Q: What does r2SCAN on HSE06 geometries give for osmium at the titanium position (OsTi) in rutile titanium(IV) oxide (charge -1, spin 1/2, about C2h symmetry, nucleus: Ti with 6 O at 1.87 to 2.05 Å, 2.84 Å from the atom with the most spin, mean of 2 alike) (remark: not checked against measurements)?
A: The nuclear quadrupole coupling constant CQ of ⁴⁷Ti is 11.7 MHz.